interface of Na0.5Ag0.5NbO3 with PbTiO3, coherently strained to (001)-oriented SrTiO3 by a dielectric-dependent hybrid with spin–orbit coupling (remark: this method failed a lab check: barrier for electrons) → ΔEc (second layer relative to the first layer) 0.326 eV
Im-3m K(100) on Fm-3m PmPo(100) by r2SCAN+rVV10 → work of separation 0.36 J/m2, shortest nearest-neighbor distance across the interface 3.40 Å, ΔΦ (film relative to the substrate) -1.06 eV
P63/mmc WS2(0001) on P-3m1 Ho2O2Se(0001) by r2SCAN+rVV10 → work of separation 0.36 J/m2, shortest nearest-neighbor distance across the interface 3.10 Å, interface dipole 0.01 eV
largely disordered BaNi/HfO2, with 7 O/nm² at the interface by DFT-r2SCAN (remark: a learned potential made the glass; this method failed its lab check) → effective workfunction Φ_eff 3.372 eV
GaN covered by Al0.9Ti0.1O1.55 by dielectric-dependent PBE0 (remark: a learned potential made the glass) → computed band gap of the dielectric 6.973 eV
Pm-3m KMgF3(100) on P4mm BaTiO3(100) by r2SCAN+rVV10 with HSE06 band edges → ΔEv (film relative to the substrate) -3.98 eV, ΔEc (film relative to the substrate) 2.54 eV
orthorhombic GeSe(001) with a tetragonal ZrSiS(001) overlayer by r2SCAN+rVV10 with HSE06 band edges (remark: this method failed a lab check: a barrier's change between two metals on one substrate) → electron injection barrier 0.76 eV, hole injection barrier 0.57 eV
tetragonal CuGaSe2(110) on top of monoclinic Ba2TiO4(10-1) by r2SCAN+rVV10 with HSE06 band edges → ΔEv (film relative to the substrate) 3.05 eV, ΔEc (film relative to the substrate) -1.35 eV
SiO2(100) (P41212) on top of rhombohedral SrCN2(01-12) by r2SCAN+rVV10 with HSE06 band edges → ΔEv (film relative to the substrate) -2.86 eV, ΔEc (film relative to the substrate) 0.29 eV
P6/mmm SrPd5(0001) on Fd-3m ScNi2(111) by r2SCAN+rVV10 → work of separation 4.59 J/m2, shortest nearest-neighbor distance across the interface 2.46 Å, ΔΦ (film relative to the substrate) 1.25 eV
MoTl/ZrO2 by r2SCAN with HSE06 band edges (remark: a learned potential made the glass; doubtful) → hole injection barrier 3.888 eV
orthorhombic BaSiN2(010) covered by cubic AlP(110) by r2SCAN+rVV10 → work of separation 0.47 J/m2, shortest nearest-neighbor distance across the interface 3.53 Å, interface dipole 2.62 eV
rhombohedral InSe(0001) on top of trigonal Mg4Nb2O9(0001) by r2SCAN+rVV10 with HSE06 band edges → ΔEv (film relative to the substrate) 1.13 eV, ΔEc (film relative to the substrate) -2.99 eV
Fd-3m Si(100) on P-3m1 Sm2O2S(01-11) by r2SCAN+rVV10 → work of separation 1.35 J/m2, shortest nearest-neighbor distance across the interface 1.71 Å, interface dipole 2.01 eV
cubic ScAuSn(110) covered by orthorhombic Ag2GeS3(100) by r2SCAN+rVV10 → work of separation 1.52 J/m2, shortest nearest-neighbor distance across the interface 2.43 Å, interface dipole 1.04 eV
orthorhombic CaZrO3(001) on top of cubic CoCr2O4(110) by r2SCAN+rVV10 with HSE06 band edges → ΔEv (film relative to the substrate) -1.72 eV, ΔEc (film relative to the substrate) 0.06 eV
interface of Al0.3125Ga0.6875N with GaN, coherently strained to (10−10)-oriented Al0.4375Ga0.5625N by HSE06 with spin–orbit coupling (remark: this method failed a lab check: barrier for holes) → ΔEv (first layer relative to the second layer) -0.272 eV
orthorhombic V2MoO8(100) covered by trigonal Pr2O3(0001) by r2SCAN+rVV10 → work of separation 1.17 J/m2, shortest nearest-neighbor distance across the interface 1.75 Å, interface dipole -0.84 eV
Pt(111)/Zr-terminated CaZrO3(010) by r2SCAN+rVV10 with HSE06 band edges → electron injection barrier 3.04 eV
P42/mnm MnF2(101) on R-3m CuInO2(01-12) by r2SCAN+rVV10 with HSE06 band edges → ΔEv (film relative to the substrate) -1.03 eV, ΔEc (film relative to the substrate) 2.10 eV
F-43m CdSe(110) on I-42d AgAlTe2(110) by r2SCAN+rVV10 → work of separation 0.89 J/m2, distance between the closest film and substrate atoms 2.43 Å, interface dipole -0.04 eV
Cu(001)/Si2N2O(110) by r2SCAN+rVV10 with HSE06 band edges → electron injection barrier 4.12 eV
monolayer WS2 covered by HfO1.71N0.19 by dielectric-dependent PBE0 (remark: a learned potential made the glass; this method failed its lab check) → computed band gap of the dielectric 5.295 eV
cubic GaP(110) on top of monoclinic Lu2Si2O7(110) by r2SCAN+rVV10 with HSE06 band edges → ΔEv (film relative to the substrate) 3.39 eV, ΔEc (film relative to the substrate) -1.12 eV
cubic GaSb(100) covered by tetragonal TiAl(001) by r2SCAN+rVV10 (remark: this method failed a lab check: work of separation) → work of separation 3.15 J/m2
R-3m KTbS2(0001) on I4/mmm SrO2(001) by r2SCAN+rVV10 → work of separation 0.22 J/m2, shortest nearest-neighbor distance across the interface 2.60 Å, interface dipole -0.16 eV
rhombohedral CuInO2(01-12) covered by hexagonal AlB2(0001) by r2SCAN+rVV10 (remark: this method failed a lab check: work of separation) → work of separation 2.42 J/m2
interface of GaAs0.8125P0.1875 with AlP, coherently strained to (001)-oriented GaAs by HSE06 with spin–orbit coupling → ΔEc (second layer relative to the first layer) -0.427 eV, ΔEv (first layer relative to the second layer) 0.854 eV, computed Eg(first layer) 1.459 eV, computed Eg(second layer) 1.886 eV
Si(111)/MoSi2(110) heterointerface with In atoms occupying Si sites, 1.95 × 10¹⁴ atoms per square centimeter by DFT-HSE06 (remark: an idealized interface; the same calculation in r2SCAN failed its lab check) → electron Schottky barrier height shift, doped minus undoped 0.06 eV
interface of Cd0.25Mg0.75Se with AlP0.125Sb0.875, coherently strained to (110)-oriented GaSb by HSE06 with spin–orbit coupling → ΔEv (first layer relative to the second layer) -1.900 eV, computed Eg(first layer) 2.644 eV, computed Eg(second layer) 1.445 eV
tetragonal AlInP2(100) [zincblende (110)] on top of cubic CdS(110) by r2SCAN+rVV10 (remark: not checked against measurements) → ΔEv (film relative to the substrate) 0.72 eV, ΔEc (film relative to the substrate) 1.01 eV
4H-SiC covered by Si0.7Hf0.3O2 by dielectric-dependent PBE0 (remark: a learned potential made the glass) → computed band gap of the dielectric 8.446 eV